First-principles data

Within LAK on r2SCAN geometries, an O atom (bonded to 1 In, 2 Ga and 1 Zn; 3.28 Å from the defect) at interstitial H (charge -1; as a hydroxyl; nearest metals Zn at 2.5 Å, Zn at 2.6 Å, In at 2.6 Å, In at 2.8 Å and Ga at 2.9 Å) in amorphous InGaZnO4 (remark: such values missed their lab check; a learned potential made the glass; metals trap two of the electrons, and in HSE06 such forms are almost never as stable as charge +1; includes a lasting rearrangement of the glass) is found to have a C_Q (e²qQ/h) of ¹⁷O of -2.08 MHz.
Within PBE0-D3(BJ) on r2SCAN+rVV10 geometries, the reaction Si-O + H2O → Si-OH + H-O of one molecule with one Si-O bond in Zn₂SiO₄ glass (at a 1.65 Å scissile bond chosen as representative, where the attacked silicon has 4 O ligands and the leaving oxygen binds 1 Si and 2 Zn at 117° and 134° to the bond) (remark: a learned potential made the glass) is found to have a theoretical Eg(Γ) before the molecule arrives of 4.85 eV, a theoretical zone-centre energy gap of the cell before the neighbouring molecule reacts of 4.91 eV and a theoretical cell bandgap at the Γ point after the reaction of 4.76 eV.
Within rev-vdW-DF2, Cl-for-Se substitution in a freestanding 2H-phase MoSe₂ monolayer (remark: a lower bound, as the guest's own compounds aren't counted; not checked against measurements) is found to have a formation energy of the neutral defect under Mo-rich conditions, with μ_Cl referenced to Cl₂ gas of -0.17 eV and a formation energy of the neutral defect under Se-rich conditions, with μ_Cl referenced to Cl₂ gas of 0.76 eV.
Within RPBE//rev-vdW-DF2, SiH₂F₂ adsorbed on the (110) facet of Mo₃Si with Si as the terminating layer (remark: the same calculation in rev-vdW-DF2 missed its lab check) is found to have an adsorption energy ΔE_ads (exothermic negative) of -0.87 eV and a formation energy referenced to gas-phase HF, SiH₄ and H₂ of -3.09 eV.
The reaction SiHCl3(g) → SiHCl2* + Cl* (dissociative adsorption) at two neighbouring rebonded atoms at a step's foot (bare Si and bare Si) on stepped silicon (001)-(2×1) surface, rebonded SB edge structure, all other surface sites capped by H (slab model with a 4.73 nm² lateral cell) was studied in HSE06-D3(BJ)//r2SCAN+rVV10 (remark: r2SCAN+rVV10 missed its lab check on barriers; a barrierless path may exist; a lower path may exist), where its Ea from the adsorbed state equals 0.34 eV, its transition-state energy relative to the separated reactants equals -0.24 eV, its ΔE‡_rev equals 2.48 eV and its energetic span of the reaction path (largest rise from any state to a later one) equals 0.34 eV.
AlN (wurtzite), In content 8.33% of all cation sites, adjacent basal planes filled in turn by In (homogeneous ferroelectric switching via the layered hexagonal (h-BN-like) state, Al₄₄In₄N₄₈ supercell, zero external stress) was studied in r2SCAN+rVV10 (remark: this method missed its lab check; real films switch at far lower fields), where its intrinsic coercive field from the maximum slope of the switching path, forward equals 34.1 MV/cm and its intrinsic switching field from the maximum slope of the energy path, backward equals 34.1 MV/cm.
a T-phase (P42/nmc) ZrO₂ (001) film with 2 layers of metal ions and vacuum on both sides (Miller indices refer to a 3.6 × 3.6 × 5.2 Å cell, 2 O per 26 Å² cell on each surface replaced by 2 F each) was studied in r2SCAN+rVV10 (remark: not checked against measurements; the film left that phase as it relaxed, and what it became depends on the search), where its excess stress per surface in the direction of the 5.08 Å cell edge (positive values tensile) equals -2.22 N/m, its surface excess stress per side of the slab, at right angles to the 5.08 Å cell axis (negative if compressive) equals 0.48 N/m and its excess shear stress abs(σ12) per slab surface (axis 1 along the 5.08 Å lattice vector) equals 0.01 N/m.
the gas-phase ion-pair formation e⁻ + RuCp → Ru⁺ + Cp⁻ + e⁻ was studied in CCSD(T)//ωB97X-D3(BJ) (remark: not checked against measurements; some of this molecule's thresholds have a large triples correction; an atom's spin-orbit lowering may be too small), where its thermochemical onset at 0 K equals 8.81 eV.
Within rev-vdW-DF2//r2SCAN+rVV10, the reaction Mo(NtBu)2(NMe2)* + H2 → MoH(NtBu)(NHtBu)(NMe2)* on methylated amorphous SiO2 (a model of SiOCH), with 2.8 Si-CH3 and 1.4 OH per nm², carrying the product of O-H* + Mo(NtBu)2(NMe2)2 → O-Mo(NtBu)2(NMe2)* + HNMe2 (1.45 nm² of surface per supercell) (remark: not checked against measurements; one patch of a glass that a learned potential made; the reference surface relaxed to a lower form; the slab may have a lower form) is found to have an activation barrier relative to the adsorbed state of 1.51 eV, a transition-state energy relative to the separated reactants of 1.45 eV and an energy change of reaction from isolated reactants to adsorbed products of -0.01 eV.
Within transition-state theory on ωB97M-V//PBE0-D3(BJ), the gas-phase reaction AsH2(vinyl) → AsH + C2H4 (remark: not checked against measurements; spin-contaminated; the products need a change of spin) is found to have a log10 k_uni (s⁻¹) in the high-pressure limit at 200 °C of -7.0, a log10 k_uni (s⁻¹) in the high-pressure limit at 300 °C of -3.4 and a log10 k_uni (s⁻¹) in the high-pressure limit at 400 °C of -0.9.
Within HSE06-D3//r2SCAN+rVV10, a freestanding MoS₂ monolayer with adsorbed SiI₄ (adsorbed without dissociation, 0.72/nm²) (remark: not checked against measurements) is found to have an adsorbate binding energy Eb (more negative = stronger binding) of -1.03 eV.
Within r2SCAN+rVV10, the reaction HfCl4 → HfCl3* + Cl* at a full inhibitor layer of aniline (bound by aniline → C6H6N* + H*; 4.5 per nm²), less one molecule per cell, on bare C54 TiSi₂(001) surface (1.57 nm² of surface per supercell) (remark: not checked against measurements; the inhibitors move aside, over an unknown barrier; the slab has a lower form) is found to have an energy change of reaction from isolated reactants to adsorbed products of -0.66 eV.
GaCl₃(PH₃) → GaCl₃ + PH₃ (gas phase) was studied in r2SCAN-D4//ωB97X-D3(BJ) (remark: not checked against measurements), where its BDE(0 K) equals 0.72 eV.
the reaction Ir(acac)3* → Ir(CH3C(O)CC(CH3)O)(acac)2* + H* on Ir(111) precovered with 1.2 acac per nm² (1.61 nm² cell, acac: acetylacetonate) was studied in optB88-vdW//rev-vdW-DF2 (remark: the same calculation in rev-vdW-DF2 missed its lab check on clean surfaces' barriers), where its forward barrier Ea,fwd, referenced to the adsorbed reactant equals 0.35 eV and its transition-state energy relative to that on the clean surface, both referenced to the gas phase equals 0.18 eV.
Within ωB97M-V/SMD//B3LYP-D4, the aqueous cleavage of the Si-N bond of Si(NH2)2F-NHSiH3 (a cluster model of silicon nitride) by HF (3 further explicit waters, etchant at 1 mol/L, associative path) (remark: this method missed its lab check; the change with temperature is unreliable; probably overstates the barrier, as another protonated group would leave first; another path, with a much lower barrier, may be taken instead; ωB97M-V's Si-N barriers are far below those from measured etch rates) is found to have a Gibbs free energy barrier at 80 °C (largest rise from the reactants or any preceding minimum) of 57.4 kJ mol⁻¹ and a log10 of the Eyring rate constant per bond (s⁻¹) at 80 °C and 1 M etchant of 4.4.
Within DD-PBE0 on HSE06 geometries, substitutional arsenic on the silicon site in beta-silicon nitride (P6₃/m, hexagonal) (charge -2, spin 1/2, about C1 symmetry, nucleus: Si with 4 N at 1.64 to 1.78 Å, 3.54 Å from the atom with the most spin) (remark: this charge is never the stable one) is found to have an atomic spin population (Voronoi partitioning) of 0.014 electrons.
Substitutional fluorine on the oxygen site paired with the oxygen vacancy in zircon-type hafnium silicate (charge -2, Cs symmetry, atom: the defect's F, with 2 Hf, 1 O and 1 Si as neighbours) was studied in r2SCAN meta-GGA, where its maximum eigenvalue of the atom's 3×3 on-site Hessian block (all other atoms frozen) equals 13.5 eV/Å², its middle eigenvalue of the on-site force-constant matrix with all other atoms held fixed equals 8.38 eV/Å² and its smallest eigenvalue of the on-site force-constant matrix with all other atoms held fixed equals 2.41 eV/Å².
Within HSE06-D3(BJ)//r2SCAN+rVV10, the reaction SiH2Cl* → SiHCl* + H* (decomposition of an adsorbed fragment; the group's H moves to a surface Si atom that is three or more bonds from its site, and its Si atom bonds to a surface Si atom that is two bonds from its site) at the two atoms of one dimer (Ge-SiH2Cl and Ge-Cl) on otherwise clean Si(001)-2×1 (2.36 nm² cell) (remark: not checked against measurements; other bonds change too) is found to have a reaction energy (ΔE_rxn) of -0.85 eV.
HNMe2 adsorbed on bare α-Al2O3(0001) (adsorbed without dissociation, 0.73/nm²) was studied in r2SCAN+rVV10, where its Bader charge on the adsorbate (net, positive for electron loss) equals 0.03 e and its adsorbate-induced shift of the vacuum level equals -0.73 eV.
tetragonal (P42/nmc) HfO2 with Mg on 9.38% of the cation sites and compensating vacancies on 4.69% of the O sites (stress-free, one quasi-random Hf29Mg3O61 cell) was studied in r2SCAN meta-GGA (remark: the same calculation in r2SCAN+rVV10 missed its lab check; the tetragonal cell is distorted, and is tetragonal only on average; nearer to cubic than to tetragonal), where its mean static relative permittivity at constant strain equals 28.0, its smallest principal component of the clamped static dielectric tensor equals 24.3, its intermediate principal static dielectric constant (strain-clamped) equals 26.1 and its highest principal static relative permittivity at constant strain equals 33.8.
Within RPBE//rev-vdW-DF2, the reaction Ti(CH3)CpCl2* → TiCpCl2* + CH3* on Al-terminated γ-TiAl(110) (remark: the barrier may be far too high, as the path may not begin at the reactant's lowest pose; DFT didn't follow the whole path) is found to have a forward barrier Ea,fwd, referenced to the adsorbed reactant of 0.40 eV.
An F atom (bonded to 2 Al of the surface; one of 2 alike) of reacted NF3 (split into N (on Al and Ni) and 3 × F (on Al)) on clean NiAl(110) surface (surface concentration Γ = 1.08 nm⁻²) was studied in PBEsol ΔSCF on r2SCAN+rVV10 geometries (remark: its lab check passed, but had no case like this; other products may be lower), where its F 1s BE (vs. EF, one-point calibration to experiment) equals 685.12 eV.
polar orthorhombic (Pca21) HfO2 with Ce on 6.25% of the cation sites (stress-free, one quasi-random Hf30Ce2O64 cell) was studied in HSE06 hybrid DFT, where its mean static relative permittivity at constant strain equals 22.0, its static dielectric constant along the long a axis at fixed strain equals 19.3, its clamped static relative permittivity along b equals 23.6 and its εcc(0) at fixed strain, c being the polar axis equals 23.0.
Within RPBE, a single Ru adatom on Ru(0001) with 25% of the surface-layer atoms replaced by Ga (remark: not checked against measurements; functionals disagree on its spin; the added element's arrangement is assumed) is found to have a hopping diffusion barrier E_hop along the lowest-barrier direction of 0.730 eV.